First-principles data

When Ag/ZnSe(001) is calculated with r2SCAN, the γ_int is 0.756 J m⁻².
We ran r2SCAN on Nb/AlAs(001) and found that its γ_int is 0.633 J m⁻².
We ran r2SCAN on Pt₂Ge/GaP(001) and found that its γ_int is 0.499 J m⁻².
When LuSi on SiGe(001) is calculated with r2SCAN, the γ_int is 0.872 J m⁻².
We ran r2SCAN on Y/GaP(001) and found that its γ_int is -3.40 J m⁻².
We ran r2SCAN on Cu/Si(111) and found that its γ_int is 0.695 J m⁻².
We ran r2SCAN on Ir on GaP(001) and found that its γ_int is 0.838 J m⁻².
When YAs/ZnTe(001) is calculated with r2SCAN, the γ_int is 0.259 J m⁻².